Simulation summary

HSE06 hybrid DFT gives the zirconium niobium tin antimonide ZrNbSn$_2$Sb$_2$ (#99) a density of electronic states g(E) within roughly 0.2 eV on either side of the Fermi level of 0.246 states/eV per atom, a Hill-averaged shear modulus G$_H$ of 70.52 GPa, a Young's modulus (Voigt–Reuss–Hill average) of 173.8 GPa, an elastic stiffness c11 of 186.4 GPa, an elastic stiffness c12 of 85.95 GPa and an elastic stiffness c13 of 48.01 GPa.

DFT (PBEsol) gives the Mn-Pb compound Mn$_3$Pb (#194) a density of electronic states g(E) within roughly 0.2 eV on either side of the Fermi level of 1.333 states/eV per atom, a spin polarization near the Fermi level of 37.40 %, a Hill-averaged shear modulus G$_H$ of 59.05 GPa, a Young's modulus (Voigt–Reuss–Hill average) of 154.4 GPa, an elastic stiffness c11 of 191.8 GPa and an elastic stiffness c12 of 88.34 GPa.

HSE06 hybrid DFT predicts that the Ti-Co compound Ti$_2$Co (#140) has a density of electronic states g(E) within roughly 0.2 eV on either side of the Fermi level of 0.732 states/eV per atom.

HISS predicts that the barium copper sulfide Ba$_2$Cu$_3$S$_5$ (#65) (remark: doubtful: it relaxed to a cell whose proportions differ from the given one's by over 8%) has a density of electronic states g(E) within roughly 0.2 eV on either side of the Fermi level of 0.096 states/eV per atom.

DFT-LDA predicts that LaRh2AsP (I4mm) has a density of electronic states g(E) within roughly 0.2 eV on either side of the Fermi level of 0.710 states/eV per atom.

TM gives MgScAuPt (P4mm) a density of electronic states g(E) within roughly 0.2 eV on either side of the Fermi level of 0.443 states/eV per atom, a mean Fermi speed of 6.864 10⁵ m/s, a free-carrier plasma energy averaged over all directions of 6.414 eV, a basal-plane Drude plasma energy ħω_p of 6.234 eV, a Drude plasma energy ħω_p along the c axis of 6.759 eV and a direction-averaged ρλ of 9.596 10⁻¹⁶ Ω m².

LDA+SOC gives the Hf-Ru-Ni compound Hf$_2$RuNi (#123) (at the lattice parameters of Hf$_2$RuRh) a density of electronic states g(E) within roughly 0.2 eV on either side of the Fermi level of 0.735 states/eV per atom and a mean Fermi speed of 3.752 10⁵ m/s.

PBEsol+D3 predicts that SnSr$_2$SiGe (#6) has a density of electronic states g(E) within roughly 0.2 eV on either side of the Fermi level of 0.346 states/eV per atom.

r2SCAN+rVV10 predicts that the Zr-Ir-Ni-Zn compound Zr$_3$IrNi$_2$Zn$_3$ (#189) has a density of electronic states g(E) within roughly 0.2 eV on either side of the Fermi level of 0.648 states/eV per atom.

HSE06 hybrid DFT gives V4C (I41/amd) a density of electronic states g(E) within roughly 0.2 eV on either side of the Fermi level of 0.343 states/eV per atom.

r2SCAN-L gives platinum ditelluride (PtTe$_2$) (#164) a density of electronic states g(E) within roughly 0.2 eV on either side of the Fermi level of 0.396 states/eV per atom and a mean Fermi speed of 4.746 10⁵ m/s.

DFT-LDA predicts that Al$_2$Ga$_3$NSb$_4$ (#160) has a density of electronic states g(E) within roughly 0.2 eV on either side of the Fermi level of 0.141 states/eV per atom.